DFT results

[r²SCAN] CuPt4Mg5 (P4/mmm): average partial charge on magnesium by Bader partitioning = 1.61 e, average partial charge on platinum by Bader partitioning = -1.69 e, average partial charge on copper by Bader partitioning = -1.31 e
[r²SCAN] Hf11Ni4Zn9 (Cmmm): average partial charge on hafnium by Bader partitioning = 1.28 e, average partial charge on nickel by Bader partitioning = -1.55 e, average partial charge on zinc by Bader partitioning = -0.87 e